{"compound": "a-Al₂O₃ slab with 7.2 surface OH per nm²", "system": "reaction O-H* + MoF6 → O-MoF5* + HF at a full inhibitor layer of butylphosphonic acid (bound by BuPO3H2 + OH* → PC4H10O3* + H2O; 5.4 per nm²), A = 1.11 nm², P = 10 Pa", "method": "transition-state theory on rev-vdW-DF2//r²SCAN+rVV10", "remark": "not checked against measurements; from a constrained structure, not a true saddle; one patch of a glass that a learned potential made; the final products' energy is unknown; the reference layer relaxed to a lower form; the slab has a lower form; with estimated vibrations", "lg(r_net / s⁻¹) per site, competing pathways excluded, T = 250 °C": -51.1, "lg(r_net / s⁻¹) per site, competing pathways excluded, T = 400 °C": -40.0, "lg(r_net / s⁻¹) per site, competing pathways excluded, T = 550 °C": -32.9}
{"compound": "a-HfO₂ slab with 6.7 surface OH per nm²", "system": "reaction OH* + SiMe3(NHSiMe3) → hmds* + H2O (SiMe3(NHSiMe3) = hexamethyldisilazane), A = 1.19 nm², P = 10 Pa", "method": "transition-state theory on ωB97M-V//r²SCAN+rVV10", "remark": "r2SCAN+rVV10 missed its lab check on sticking probabilities; one patch of a glass that a learned potential made; with estimated vibrations", "lg(r_net / s⁻¹) per site, competing pathways excluded, T = 150 °C": -9.0, "lg(r_net / s⁻¹) per site, competing pathways excluded, T = 250 °C": -7.6, "lg(r_net / s⁻¹) per site, competing pathways excluded, T = 350 °C": -6.6, "lg(r_net / s⁻¹) per site, competing pathways excluded, T = 450 °C": -5.9}
{"compound": "a-SiO₂ slab with 4.1 surface OH per nm²", "system": "reaction O-H* + HfCpCl3 → O-Hf(C5H5)Cl2* + HCl (HfCpCl3 = trichloro(cyclopentadienyl)hafnium) at a full inhibitor layer of bis(dimethylamino)dimethylsilane (bound by SiMe2(NMe2)2 + H* → SiC4H12N* + C2H7N; 2.1 per nm²), A = 1.45 nm², P = 10 Pa", "method": "transition-state theory on rev-vdW-DF2//r²SCAN+rVV10", "remark": "not checked against measurements; one patch of a glass that a learned potential made; the slab has a lower form; with estimated vibrations", "lg(r_net / s⁻¹) per site, competing pathways excluded, T = 150 °C": -8.1, "lg(r_net / s⁻¹) per site, competing pathways excluded, T = 250 °C": -7.1, "lg(r_net / s⁻¹) per site, competing pathways excluded, T = 350 °C": -6.4}
{"compound": "a-Si₃N₄ slab terminated by NH₂ (4.3 nm⁻²) and NH (4.3 nm⁻²)", "system": "reaction N-H* + Hf(NMe2)4 → N-Hf(NMe2)3* + HNMe2 (Hf(NMe2)4 = tetrakis(dimethylamido)hafnium) at a full inhibitor layer of pivalic acid (bound by tBuCOOH + NH2* → C5H9O2* + NH3; 3.4 per nm²), A = 1.16 nm², P = 10 Pa", "method": "transition-state theory on HSE06-D3(BJ)//r²SCAN+rVV10", "remark": "not checked against measurements; from a constrained structure, not a true saddle; its edge-sharing tetrahedra may be unusually reactive; one patch of a glass that a learned potential made; the final products' energy is unknown; the slab has a lower form; with estimated vibrations", "lg(r_net / s⁻¹) per site, competing pathways excluded, T = 150 °C": -112.7, "lg(r_net / s⁻¹) per site, competing pathways excluded, T = 250 °C": -92.5, "lg(r_net / s⁻¹) per site, competing pathways excluded, T = 350 °C": -78.7}